Simulation summary

CrIr₂ intermetallic (Fmmm); DFT-LDA; mean atomic volume: 13.0 Å³ per atom
SrMoO₄ (strontium molybdenum oxide) (R3̄m); HSE06 hybrid DFT; calculated band gap: 1.80 eV
AgZnPO₄ (I4̄), under biaxial strain of +0.8% in the (001) plane; r²SCAN+D3(BJ) (remark: without LO-TO splitting); ω_max(Γ): 1026 cm-1
NiZnGe (nickel zinc germanide) (Pmmm); r2SCAN meta-GGA; mean atomic volume: 14.8 Å³ per atom